compound, symmetry, theory, calculated bandgap [eV]
Ba4ZnCdAs4, Cm, PBEsol0, 1.56